Simulation summary

formula; space group; case; theory; remark; result
the reaction cyclo[C(CH2CO)CHCHCHCH]* → cyclo[C(CH2C)CHCHCHCH]* + O* on Ir(100); -; -; harmonic transition-state theory on rev-vdW-DF2; this method missed its lab check on barriers; "log10 of the forward rate constant in s⁻¹ (200 °C) 4.2; log10 of the forward rate constant in s⁻¹ (300 °C) 5.7; log10 of the forward rate constant in s⁻¹ (400 °C) 6.8; log10 of the backward rate constant in s⁻¹ (300 °C, per site at unit coverages) 5.6"
H interstitial in amorphous In-Ga-Zn-O (In:Ga:Zn = 10:1:1); -; 177-atom model no. 7, EF = E_CBM, chemical potential from ½H2; HISS; "a learned potential made the glass; the activation energy is too high, to judge by measurements"; lowest formation energy plus long-range migration barrier (charge +1) 0.07 eV
pristine α-Al2O3(0001); -; ligand transfer O* + BF3 → O-BF2* + F*, which hands F to a top Al atom (originally bonded to 3 O), periodic surface cell, 1.37 nm² in area; r2SCAN+rVV10; other bonds change too; zero-point correction to the reaction energy (from the separated reactants to the product) 0.00 eV
3C-SiC; -; Cu_{C}, charge state 0, 3 unpaired spins, defect concentration 1e20 cm⁻³; r2SCAN + T-matrix and Boltzmann transport; "this method missed its lab check; leaves out scattering by the defect's spin or reorientation; may not be converged in the phonon mesh"; "lattice thermal conductivity at 300 K (free paths limited by boundaries to 20 nm) 28.9 W/(m K); lattice thermal conductivity at 300 K (free paths limited by boundaries to 100 nm) 61.6 W/(m K); lattice thermal conductivity at 300 K (free paths limited by boundaries to 1000 nm) 99.7 W/(m K)"
cubic indium aluminum phosphide (InAl3P4); P-43m, no. 215; Li_{Al}, alloy with an ordered atomic arrangement; DD-RSH-CAM; a charge may not be stable; "transition level above valence band (+4/+2) 0.24 eV; transition level below conduction band (+4/+2) 2.31 eV"
cleavage of the Ga–N bond by aqueous F⁻ in the GaF2(H2O)-NHGa(OH)2(H2O) cluster model of GaN; -; 1 M etchant, 3 more waters treated explicitly, bond from the metal to the incoming group forms first; ωB97M-V/SMD//B3LYP-D4; "this method missed its lab check; includes the metal's uptake of water; the metal may hold too few waters; forms with a further bridge, which can be much lower, were left out"; "electronic energy of the reactant complex relative to the separated reactants -100.5 kJ/mol; electronic energy of the first transition state relative to the separated reactants (Ga-F forms) -73.7 kJ/mol; electronic energy of the intermediate relative to the separated reactants (with the bond whole and a new group other than water on the metal) -112.0 kJ/mol; electronic energy of the second transition state relative to the separated reactants (Ga-N breaks) -39.1 kJ/mol; electronic energy of the product complex relative to the separated reactants -109.3 kJ/mol"
reaction Rh(CH2CHCHCH2)(Cp)* → Rh(Cp)* + CH2CHCHCH2* on Rh(111) precovered with 1.9 (Cp) per nm²; -; slab area 1.57 × 10⁻¹⁴ cm² per cell; harmonic transition-state theory on r2SCAN+rVV10//rev-vdW-DF2; "the same calculation in rev-vdW-DF2 missed its lab check on clean surfaces' barriers; an adsorbate's ring lies on the surface, and has nearly left its metal; an adsorbed state may be short-lived; the barrier may be too high, as the path starts above the reactants' lowest state; DFT didn't follow the whole path; the slab's lower magnetic state isn't used; may be too fast, as any rise to the separated fragments isn't counted"; "log10 of the forward rate constant in s⁻¹ (200 °C) -0.3; log10 of the forward rate constant in s⁻¹ (300 °C) 1.9; log10 of the forward rate constant in s⁻¹ (400 °C) 3.5"
triclinic Ge4SeS3; P-1, no. 2; Pd_{i}, alloy with an ordered atomic arrangement; r2SCAN+rVV10 with HSE06 band edges; "a lower state may be missing; a further charge may be stable"; lowest stable charge 0.00 e
regular As–As bond with 2 extra F near the interface of As-terminated In0.5Ga0.5As(001) capped by Al2O3; -; within In0.5Ga0.5As at 1.2 Å from interface 2, formed by Al2O3 and the lower In0.5Ga0.5As(001) surface terminated by arsenic; r²SCAN; "one site in one model; a lower state of another sort isn't counted; includes a wider rearrangement of the stack; not checked against measurements"; binding energy (positive if bound) relative to 2 free F atoms (charge 0 before and after) 9.26 eV
a-SiC:H with 42 at.% H (modeled as Si40C44H60); -; reaction Si-H + H2S → Si-SH + H2 of one molecule with one Si-H bond, at one 1.49 Å bond picked for a low product, with the attacked Si bonded to 1 H and 3 C, and the leaving H to 1 Si, with the molecule beside it, before it reacts; r2SCAN+rVV10; the glass is a bond-switching model; "Bader charge of the attacked Si 2.76 e; Bader charge of the leaving H -0.68 e; Bader charge of the molecule's S 0.08 e; Bader charge of the transferred H -0.06 e"
the gas-phase ligand exchange Ir(acac)(cod) + Al(CH3)3 → Ir(CH3)(cod) + Al(acac)(CH3)2; -; acac: acetylacetonate, cod: 1,5-cyclooctadiene; r2SCAN-D4//ωB97X-D3(BJ); "not checked against measurements; a lower saddle may exist"; transition-state enthalpy at 298 K (relative to the separated reactants, singlet path, step 1 of 2) -50.5 kJ/mol
reaction Sc(MeCp)3* → Sc(MeCp)2* + (MeCp)* on Al/Sc-terminated Al3Sc(111) precovered with 2.5 CH3CH(CH2)CH3 per nm²; -; slab area 2.03 × 10⁻¹⁴ cm² per cell; harmonic transition-state theory on rev-vdW-DF2; "this method missed its lab check on clean surfaces' barriers; the barrier may be too high, as the path starts above the reactants' lowest state; any barrier to entering the layer is left out; only an estimate, as no saddle converged; may be too fast, as any rise to the separated fragments isn't counted"; log10 of the reaction probability per collision from the gas (300 °C, if the layer doesn't block it) -4.9
antiparallel bilayer of H-WTe2 on PtS2 in AbC BaB stacking; -; stacking written from the bottom layer up, anion sites capitalized, lattice mismatch fully accommodated by strain; HSE06-D3(BJ) on r2SCAN+rVV10 geometries; "not checked against measurements; sensitive to the layer spacing, which this method didn't relax"; energy relative to AbC AcA stacking 41.02 meV per unit cell
SiO2(101) (α-cristobalite, 4.9 single silanols/nm²); -; "reaction Y-O-H* + Zr(NMe2)4 → Y-O-Zr(NMe2)3* + HNMe2 (next cycle's ligand exchange; following O-H* + YCp3 → O-Y(C5H5)2* + CpH and then O-Y(C5H5)2* + H2O → O-Y(C5H5)(OH)* + CpH and then O-Y(C5H5)(OH)* + H2O → O-Y(OH)2* + CpH; the grafted Y is bonded to three O and one OH of the surface), simulation box cross-sectional area: 1.63 nm2"; r2SCAN+rVV10; "a surface group had already gained or lost an atom, unlike in the equation; the starting fragment isn't quite the equation's"; "highest occupied level of the slab (before the step, relative to vacuum) -6.86 eV; lowest unoccupied level of the slab (before the step, relative to vacuum) -1.23 eV; change in the cell's outward dipole (at the transition state, from the surface before the step) 0.32 e Å"
interstitial H atom beneath the TaSi2(10-12) surface with Si termination; -; H coverage 9.8 atoms/nm² (10 per cell), most weakly bound atom at its most stable subsurface site within 2.15 Å of the surface, the rest staying adsorbed; rev-vdW-DF2; metastable, as a structure with another adatom moved lies lower; "vibrational frequency of H in the fixed host (lowest of three modes) 578 cm⁻¹; vibrational frequency of H in the fixed host (middle of three modes) 1097 cm⁻¹; vibrational frequency of H in the fixed host (highest of three modes) 1555 cm⁻¹"
interstitial H near the interface of amorphous SiO2 on monolayer MoS2; -; 0.4 Å into the monolayer MoS2 from interface 1, bonded to 1 O at charge +1, bonded to 1 S at charge -1; TASK; "one site in one model; a metastable level in HSE06; includes a wider rearrangement of the stack; its depth differs with its charge; the same calculation in HSE06 missed its lab check"; transition level above valence band of monolayer MoS2 (+1/0) 1.32 eV
a single Ir adatom at an A step (with a square microfacet) of Ag(111); -; -; transition-state theory on r2SCAN+rVV10; "this method missed its lab check on barriers; the adatom is metastable, as it's lower once it enters or rearranges the surface"; "rate per path of hopping along the step's foot (25 °C) 150 s⁻¹; rate per path of hopping along the step's foot (100 °C) 17000 s⁻¹; rate per path of hopping along the step's foot (250 °C) 3.9e+06 s⁻¹; rate per path of hopping along the step's foot (400 °C) 8e+07 s⁻¹"
ferroelectric LiTaO3; R3c; Hf on Ta's site; HSE06; "spin-orbit coupling matters here, and is left out; less sure for a partly filled d or f shell; the carriers may be the host's own; a charge may not be stable; the host's gap is unsure"; "transition level above valence band (+3/+1) 1.07 eV; transition level below conduction band (+3/+1) 4.36 eV"
bare silicon (001) surface with a 2×1 reconstruction; -; "band of the bend of SiH bonded to two Si and Sn (the lower in wavenumber of 2 such; one mode per cell) at the reacting site after the step SiH4(g) → SiH3* + H* (at the two atoms of one dimer (bare Si and bare Sn)), computational cell 2.4 nm² in area"; PBEsol; "not checked against measurements; the product may have lower forms"; infrared intensity (per cell, field normal to the surface) 0.2 km/mol
ScF3(100) at its sixfold site; -; reaction Sc* + 3 F* + 3 HI(g) → Sc vacancy + ScI3(g) + 3 HF(g) at a top Sc atom (originally bonded to 6 F), 1.62 nm² cell; HSE06-D3(BJ)//r2SCAN+rVV10; "r2SCAN+rVV10 missed its lab check on which materials etch; includes a rearrangement of the surface; the vacancy's form may be peculiar to r2SCAN+rVV10"; overall reaction energy per atom removed 5.43 eV
the reaction SiH3N(CH3)2* → SiH2N(CH3)2* + H* on Si-terminated Mo3Si(110) precovered with 5.9 I per nm²; -; 1.35 nm² cell; optB88-vdW//rev-vdW-DF2; "the same calculation in rev-vdW-DF2 missed its lab check on clean surfaces' barriers; the layer rearranges into a higher form than its reference, and a lower one may exist; getting through the layer probably has a higher barrier; it binds differently on the clean surface"; energy of the transition state less that on the clean surface, both relative to the gas 2.68 eV
wurtzite AlN; P63mc; Sc on Al's site next to a vacancy of N, charge +2, spin 1/2, about Cs symmetry, nucleus: Al with 4 N at 1.86 to 1.91 Å, 6.17 Å from the atom with the most spin, mean of 2 alike; r2SCAN on HSE06 geometries; -; "quadrupole coupling eQVzz/h of ²⁷Al -3.44 MHz; net spin on the atom (in its Voronoi cell) 0.003 electrons"
a shorted capacitor of polar (Pca21) Hf0.5Zr0.5O2 (001) between Ta-ended TaN(111) electrodes; -; 8 cation planes thick, ordered alloy, rock-salt TaN strained to fit the film, abrupt single-domain model, polarization counted from cubic fluorite, with 1/2 O added for each outermost cation at its top interface, polarized away from the top interface; PBEsol on r2SCAN+rVV10 geometries; "not checked against measurements; an electrode reconstructed"; out-of-plane electric field in the film (negative if it opposes the polarization) 5.6 MV/cm
diamond-cubic Ge; Fd-3m, no. 227; Si_{Ge}-C_{Ge} associate, at the measured lattice, charge 0, C3v symmetry, local vibrational mode: the 2nd highest of 4, 2-fold degenerate; r²SCAN; -; "share of the mode's kinetic energy (on the defect's C) 0.90; share of the mode's kinetic energy (on the defect's Si) 0.06"
unmodified aluminum (111); -; ordered monolayer of the carboxylic acid C12H22O2 (R-COOH → RCOO* + ½ H2, R = undec-10-enyl), coverage 4.15 molecules nm⁻², 2 per surface cell; rev-vdW-DF2; "not checked against measurements; a thicker slab binds a little more weakly"; "reaction energy per molecule (from the uncoated surface and the gas, negative if favourable) -2.61 eV; reaction energy per area (from the uncoated surface and the gas, negative if favourable) -10.8 eV/nm²"
pristine GaP(110); -; "etch step *GaF2 + F2(g) → *GaF2-F + F (on 1 P), where F is shared with Ga (F2 splitting its F-F bond; once the site has reacted with 2 F2), simulation box with 1.25 nm² in-plane area"; r2SCAN+rVV10; "not checked against measurements; a surface atom is also pulled from its site"; reaction energy (from the separated reactants to the product) -6.12 eV
W(001)/o-Hf0.5Zr0.5O2/W(001) heterostructure with excess O at an areal density of 6.0 nm⁻²; -; "O atom (bonded to 1 W at 1.94 Å and 2 Zr at 2.13 to 2.18 Å; 3.2 Å from the defect's centre; 2.0 Å into the orthorhombic Hf0.5Zr0.5O2 from the electrode's outer plane that the polarization points towards) at interstitial N (in the electrode's outer plane that the polarization points towards) in a stack"; r²SCAN; "one small model of the interface; the stack has a lower, rebuilt form; atoms move off their sites"; "Bader charge of O (ground state) -1.31 e; gain of electrons on the atom with a core hole (in the bands within about 1 eV of the Fermi level) -0.01"
the gas-phase protolysis RhCl3F3 + HCl → RhCl4F2 + HF; -; -; ωB97X-D3(BJ); "a ground state's spin is unsure; a species has a lower, rearranged form"; "reaction entropy at 298 K and 1 bar -13.5 J/(mol K); zero-point contribution to the reaction enthalpy 3.8 kJ/mol"
aqueous conversion of [Ru(C2H5O7P2)(OH)(H2O)2] (octahedral, triplet, ligand bound by 1 alcohol O and 2 phosphoryl O, protonated at phosphoryl O ×2) to [Ru(C2H6O7P2)(OH)2(H2O)] (trigonal bipyramidal, singlet, ligand bound by 1 alcohol O and 1 phosphoryl O, protonated at phosphoryl O ×3); -; "balanced by liquid water; ligand, in any protonation state: 1-hydroxyethane-1,1-diphosphonate"; LC-ωPBE-D3(BJ)/SMD//B3LYP-D4 with no outer waters; not checked against measurements; standard Gibbs energy change at 25 °C 42.2 kJ/mol
a Ga dangling bond (backed by three As) near the interface of HfO2 on GaAs(110); -; 1.0 Å into the GaAs from interface 2, the lower (110) face of GaAs against HfO2, total charge 0, reaction: Ga• + HCl → Ga-Cl + H; RPBE + transition-state theory with a kT/h prefactor; "one path at one site in one model; the released atom ends up bonded, not free; not checked against measurements"; "log10 of the zero-point-corrected reverse rate per second (at 125 °C) 1.0; log10 of the zero-point-corrected reverse rate per second (at 400 °C) 6.1"
Ta4N3; I4/mmm; Sb migration by the interstitial mechanism, vacancy-ordered rock-salt structure; r²SCAN; -; "Bader charge of Sb (at the transition state) -0.48 e; magnetic moment of Sb (at the transition state) 0 μB; relaxation volume (at the transition state) 27.6 Å³; shortest Sb-Ta distance (at the transition state) 2.44 Å; shortest Sb-N distance (at the transition state) 2.51 Å"
initially bare Cu(100), after adsorbing 15.8 S per nm²; -; 1.01 nm² cell; r2SCAN+rVV10; a rebuilt layer, which a real surface needn't reach; "mean Bader charge before the modification (lifted surface Cu bonded to 3 S of the added atoms) -0.02 e; mean Bader charge after the modification (lifted surface Cu bonded to 3 S of the added atoms) 0.48 e; mean length of the intact back bonds to Cu before the modification (lifted surface Cu bonded to 3 S of the added atoms) 2.518 Å; mean length of the intact back bonds to Cu after the modification (lifted surface Cu bonded to 3 S of the added atoms) 2.534 Å"